Calculated properties

r2SCAN meta-GGA gives an O atom (bonded to 1 Ga and 3 Zn; 2.88 Å from the defect) at interstitial H (charge -1; as H on metal; nearest metals Zn at 1.7 Å, Zn at 1.8 Å, Zn at 3.5 Å, Ga at 3.6 Å and In at 3.7 Å) in low-density amorphous InGaZnO4 (5.24 g/cm³) (remark: not checked against measurements; a learned potential made the glass; usually not the lowest form at this charge; includes a lasting rearrangement of the glass; without the cell's charged background, about 0.2 eV higher per unit of positive charge; with the core hole its sign may differ) an O 1s binding energy shift without final-state effects, relative to the O average in the defect-free film of 0.14 eV and a defect-induced initial-state shift in the O 1s binding energy of the same atom of -0.26 eV.

r2SCAN meta-GGA gives an O atom (bonded to 3 In and 1 Ga; 2.66 Å from the defect) at an O vacancy holding one H (charge -1; as H on metal; the missing O was bonded to 3 In and 1 Zn; nearest metals In at 2.2 Å, In at 2.2 Å, Zn at 2.3 Å, In at 2.3 Å and Ga at 3.2 Å) in amorphous In-Ga-Zn oxide (In:Ga:Zn = 4:2:3) (remark: not checked against measurements; a learned potential made the glass; it may ionize in a larger cell; metals trap two of the electrons, and in HSE06 such forms are almost never as stable as charge +1; without the cell's charged background, about 0.2 eV higher per unit of positive charge; with the core hole its sign may differ) an O 1s binding energy shift without final-state effects, relative to the O average in the defect-free film of 0.15 eV and a defect-induced initial-state shift in the O 1s binding energy of the same atom of 0.03 eV.

r2SCAN meta-GGA gives an O atom (bonded to 1 In and 3 Zn; 3.02 Å from the defect) at an O vacancy (charge 0; the missing O was bonded to 2 In and 2 Zn; nearest metals In at 1.8 Å, In at 2.2 Å, Zn at 2.4 Å, Zn at 3.0 Å and Zn at 3.4 Å) in amorphous In-Ga-Zn oxide (In:Ga:Zn = 1:1:4) (remark: not checked against measurements; a learned potential made the glass; it may ionize in a larger cell; with the core hole its sign may differ) an O 1s binding energy shift without final-state effects, relative to the O average in the defect-free film of -0.04 eV and a defect-induced initial-state shift in the O 1s binding energy of the same atom of 0.16 eV.

r2SCAN meta-GGA gives an O atom (bonded to 1 In and 3 Zn; 2.83 Å from the defect) at interstitial H (charge -1; as a hydroxyl; nearest metals Zn at 2.3 Å, Zn at 2.5 Å, In at 2.8 Å, In at 2.8 Å and Zn at 2.9 Å) in amorphous In-Ga-Zn oxide (In:Ga:Zn = 3:1:2) (remark: not checked against measurements; a learned potential made the glass; it may ionize in a larger cell; metals trap two of the electrons, and in HSE06 such forms are almost never as stable as charge +1; without the cell's charged background, about 0.2 eV higher per unit of positive charge; with the core hole its sign may differ) an O 1s binding energy shift without final-state effects, relative to the O average in the defect-free film of 0.06 eV and a defect-induced initial-state shift in the O 1s binding energy of the same atom of 0.07 eV.

r2SCAN meta-GGA predicts that an O atom (bonded to 2 Ga and 1 Zn; 3.51 Å from the defect) at interstitial H (charge +1; as a hydroxyl; nearest metals Zn at 2.3 Å, Zn at 2.4 Å, Zn at 2.5 Å, Zn at 2.8 Å and Zn at 3.2 Å) in a-Ga-Zn-O (cation ratio Ga:Zn = 1:1) (remark: not checked against measurements; a learned potential made the glass; without the cell's charged background, about 0.2 eV higher per unit of positive charge; with the core hole its sign may differ) has an O 1s binding energy shift without final-state effects, relative to the O average in the defect-free film of -0.15 eV and a defect-induced initial-state shift in the O 1s binding energy of the same atom of 0.15 eV.

r2SCAN meta-GGA predicts that an O atom (bonded to 2 In and 2 Zn; 2.79 Å from the defect) at an O vacancy holding one H (charge -1; as H on metal; the missing O was bonded to 2 Ga and 1 Zn; nearest metals Zn at 1.7 Å, Ga at 1.8 Å, Ga at 2.6 Å, Zn at 2.9 Å and In at 3.2 Å) in amorphous In-Ga-Zn oxide (In:Ga:Zn = 2:1:2) (remark: not checked against measurements; a learned potential made the glass; it may ionize in a larger cell; metals trap two of the electrons, and in HSE06 such forms are almost never as stable as charge +1; includes a lasting rearrangement of the glass; without the cell's charged background, about 0.2 eV higher per unit of positive charge; with the core hole its sign may differ) has an O 1s binding energy shift without final-state effects, relative to the O average in the defect-free film of 0.42 eV and a defect-induced initial-state shift in the O 1s binding energy of the same atom of 0.34 eV.

r2SCAN meta-GGA predicts that an O atom (bonded to 3 Ga; 3.89 Å from the defect) at interstitial H (charge -1; as a hydroxyl; nearest metals Ga at 2.2 Å, Ga at 2.7 Å, Ga at 3.0 Å, Ga at 3.2 Å and Ga at 3.3 Å) in amorphous Ga2O3 (remark: not checked against measurements; a learned potential made the glass; metals trap two of the electrons, and in HSE06 such forms are almost never as stable as charge +1; includes a lasting rearrangement of the glass; without the cell's charged background, about 0.2 eV higher per unit of positive charge; with the core hole its sign may differ) has an O 1s binding energy shift without final-state effects, relative to the O average in the defect-free film of 0.02 eV and a defect-induced initial-state shift in the O 1s binding energy of the same atom of -0.05 eV.

r2SCAN meta-GGA predicts that an O atom (bonded to 3 Ga; 3.53 Å from the defect) at interstitial H (charge -1; as a hydroxyl; nearest metals Zn at 2.4 Å, Ga at 2.4 Å, Ga at 2.9 Å, Ga at 3.1 Å and Ga at 3.6 Å) in amorphous Ga-Zn oxide (Ga:Zn = 5:1) (remark: not checked against measurements; a learned potential made the glass; metals trap two of the electrons, and in HSE06 such forms are almost never as stable as charge +1; includes a lasting rearrangement of the glass; without the cell's charged background, about 0.2 eV higher per unit of positive charge; with the core hole its sign may differ) has an O 1s binding energy shift without final-state effects, relative to the O average in the defect-free film of -0.01 eV and a defect-induced initial-state shift in the O 1s binding energy of the same atom of 0.26 eV.

r2SCAN meta-GGA predicts that an O atom (neighbours Zn at 1.93 Å (which has 4 O), Ga at 1.96 Å (4 O), In at 2.14 Å (5 O), In at 2.58 Å (6 O); 2.04 Å from the defect) at an O vacancy holding one H (charge -1; as H on metal; the missing O was bonded to 1 In, 2 Ga and 1 Zn; nearest metals Ga at 1.8 Å, In at 2.0 Å, In at 2.2 Å, Zn at 2.5 Å and In at 3.2 Å) in amorphous In-Ga-Zn oxide (In:Ga:Zn = 1:2:1) (remark: not checked against measurements; a learned potential made the glass; the structure isn't a minimum in HSE06; metals trap two of the electrons, and in HSE06 such forms are almost never as stable as charge +1; without the cell's charged background, about 0.2 eV higher per unit of positive charge; with the core hole its sign may differ) has an O 1s binding energy shift without final-state effects, relative to the O average in the defect-free film of -0.57 eV and a defect-induced initial-state shift in the O 1s binding energy of the same atom of -0.63 eV.

r2SCAN meta-GGA gives an O atom (bonded to 4 In; to 3 In without the defect; 3.56 Å from the defect) at an O vacancy (charge +2; the missing O was bonded to 3 In and 1 Zn; nearest metals Zn at 2.1 Å, In at 2.4 Å, In at 2.7 Å, In at 2.8 Å and Ga at 3.2 Å) in amorphous 4:1:1 indium-gallium-zinc oxide (remark: not checked against measurements; a learned potential made the glass; includes a lasting rearrangement of the glass; without the cell's charged background, about 0.2 eV higher per unit of positive charge; with the core hole its sign may differ) an O 1s binding energy shift without final-state effects, relative to the O average in the defect-free film of -0.43 eV and a defect-induced initial-state shift in the O 1s binding energy of the same atom of -0.01 eV.

r2SCAN meta-GGA gives an O atom (neighbours Ga at 1.83 Å (which has 4 O), Ga at 1.87 Å (4 O), Zn at 1.95 Å (3 O); 3.08 Å from the defect) at interstitial H (charge -1; as H on metal; nearest metals Zn at 1.7 Å, Zn at 1.7 Å, Ga at 2.8 Å, Ga at 3.0 Å and Ga at 3.4 Å) in amorphous 1:3:2 indium-gallium-zinc oxide (remark: not checked against measurements; a learned potential made the glass; usually not the lowest form at this charge; without the cell's charged background, about 0.2 eV higher per unit of positive charge; with the core hole its sign may differ) an O 1s binding energy shift without final-state effects, relative to the O average in the defect-free film of 0.21 eV and a defect-induced initial-state shift in the O 1s binding energy of the same atom of -0.42 eV.

r2SCAN meta-GGA predicts that an O atom (bonded to 4 In; 3.25 Å from the defect) at an O vacancy (charge +2; the missing O was bonded to 3 In; nearest metals In at 2.5 Å, In at 2.7 Å, In at 2.8 Å, In at 2.9 Å and In at 3.6 Å) in amorphous In2O3 (remark: not checked against measurements; a learned potential made the glass; without the cell's charged background, about 0.2 eV higher per unit of positive charge; with the core hole its sign may differ) has an O 1s binding energy shift without final-state effects, relative to the O average in the defect-free film of -0.21 eV and a defect-induced initial-state shift in the O 1s binding energy of the same atom of 0.03 eV.

r2SCAN meta-GGA gives an O atom (bonded to 2 In and 1 Ga; 3.25 Å from the defect) at an O vacancy holding one H (charge +1; as H on metal; the missing O was bonded to 3 In and 1 Zn; nearest metals Zn at 1.9 Å, In at 2.1 Å, In at 2.5 Å, In at 2.6 Å and Zn at 3.5 Å) in amorphous 2:1:1 indium-gallium-zinc oxide (remark: not checked against measurements; a learned potential made the glass; without the cell's charged background, about 0.2 eV higher per unit of positive charge; with the core hole its sign may differ) an O 1s binding energy shift without final-state effects, relative to the O average in the defect-free film of 0.12 eV and a defect-induced initial-state shift in the O 1s binding energy of the same atom of 0.17 eV.

r2SCAN meta-GGA predicts that an O atom (bonded to 3 In and 1 Zn; to 2 In and 1 Zn without the defect; 3.71 Å from the defect) at an O vacancy (charge 0; the missing O was bonded to 4 In; nearest metals In at 2.1 Å, In at 2.2 Å, In at 2.6 Å, In at 2.7 Å and Zn at 3.3 Å) in a-In-Zn-O (cation ratio In:Zn = 5:1) (remark: not checked against measurements; a learned potential made the glass; the structure isn't a minimum in HSE06; with the core hole its sign may differ) has an O 1s binding energy shift without final-state effects, relative to the O average in the defect-free film of -0.20 eV and a defect-induced initial-state shift in the O 1s binding energy of the same atom of -0.01 eV.

r2SCAN meta-GGA gives an O atom (bonded to 2 In and 1 Ga; 2.64 Å from the defect) at interstitial H (charge +1; as a hydroxyl; nearest metals Ga at 2.3 Å, Zn at 2.6 Å, Ga at 2.9 Å, In at 3.1 Å and Ga at 3.2 Å) in amorphous In-Ga-Zn oxide (In:Ga:Zn = 2:2:1) (remark: not checked against measurements; a learned potential made the glass; includes a lasting rearrangement of the glass; without the cell's charged background, about 0.2 eV higher per unit of positive charge; with the core hole its sign may differ) an O 1s binding energy shift without final-state effects, relative to the O average in the defect-free film of 0.18 eV and a defect-induced initial-state shift in the O 1s binding energy of the same atom of 0.28 eV.

r2SCAN meta-GGA predicts that an O atom (bonded to 1 Ga and 3 Zn; 2.86 Å from the defect) at an O vacancy (charge 0; the missing O was bonded to 2 In and 2 Zn; nearest metals Zn at 1.7 Å, In at 2.2 Å, In at 2.6 Å, Zn at 3.0 Å and Ga at 3.1 Å) in amorphous 1:1:2 indium-gallium-zinc oxide (remark: not checked against measurements; a learned potential made the glass; with the core hole its sign may differ) has an O 1s binding energy shift without final-state effects, relative to the O average in the defect-free film of 0.56 eV and a defect-induced initial-state shift in the O 1s binding energy of the same atom of 0.17 eV.